Simulation summary

According to GW (G0W0 from PBE), 3C-SiC (F-43m) (ε_biax = +1% in the (001) plane, all other strains zero) has a theoretical E_g (direct) of 5.541 eV. Experiment gives unstrained SiC (3C, F-43m) a smallest direct gap of 6.0 eV (298 K). According to PET-OMAD-S (machine-learned potential), LiAgIn2S4 (I-4) has a bulk modulus B_0 of 46 GPa. According to PBEsol, Cs2AuCuO2 (C2/m) (remark: doubtful) has a ⟨ε_∞⟩ of 4.390 and a zero-frequency electronic refractive index (directional average) of 2.095. At the rSCAN level, tetragonal WCrN (P4/nmm) (uniaxial [110] strain of +2%) shows a theoretical energy band gap of 0.0 eV.